Calculated properties

## Fr2Te (Pnma)
r²SCAN+rVV10 results
density: 6.11 g cm⁻³
E_hull (compound itself excluded from the hull): -159 meV/atom

## ordered Mg0.6Cd0.4O (P21/m)
r2SCAN results
density: 5.71 g cm⁻³
E_hull (compound itself excluded from the hull): 59 meV/atom
cohesive energy of the solid: 4.37 eV/atom

## Mn2BN (P63/mmc)
r2SCAN results
density: 6.04 g cm⁻³
E_hull (compound itself excluded from the hull): 454 meV/atom
cohesive energy of the solid: 4.60 eV/atom
electronic DOS g(EF): 0.27 per eV per atom

## Al2Sn2O5 (P2/c)
r²SCAN+rVV10 results
density: 5.18 g cm⁻³
E_hull (compound itself excluded from the hull): 54 meV/atom
cohesive energy of the solid: 5.65 eV/atom

## NiCoMnMo4B7N7SeS7Br3Cl3 (P3)
r²SCAN+rVV10 results
density: 3.96 g cm⁻³
E_hull (compound itself excluded from the hull): 23 meV/atom
cohesive energy of the solid: 5.37 eV/atom

## ErRuO4 (P21/c)
r2SCAN results
density: 7.85 g cm⁻³
E_hull (compound itself excluded from the hull): -34 meV/atom

## GdIn3O6 (I212121)
r2SCAN results
density: 7.21 g cm⁻³
E_hull (compound itself excluded from the hull): 38 meV/atom
cohesive energy of the solid: 5.11 eV/atom

## CuGaF6 (Fm-3m)
r2SCAN results
density: 3.89 g cm⁻³
cohesive energy of the solid: 3.71 eV/atom

## Tb4CoCd (F-43m)
r2SCAN results
density: 8.92 g cm⁻³
E_hull (compound itself excluded from the hull): -31 meV/atom
electronic DOS g(EF): 0.67 per eV per atom

## orthorhombic MnAl6
r2SCAN results
density: 3.39 g cm⁻³
E_hull (compound itself excluded from the hull): 16 meV/atom
cohesive energy of the solid: 3.66 eV/atom
electronic DOS g(EF): 0.30 per eV per atom
experiment: density = 3.31 g/cm³ (X-ray density, X-ray diffraction)

## FeRh2Al3 (P-3m1)
r2SCAN results
density: 7.45 g cm⁻³
cohesive energy of the solid: 5.22 eV/atom
electronic DOS g(EF): 0.201 per eV per atom

## Ba2CrRuO6 (Fm-3m)
r2SCAN results
density: 6.93 g cm⁻³
cohesive energy of the solid: 5.47 eV/atom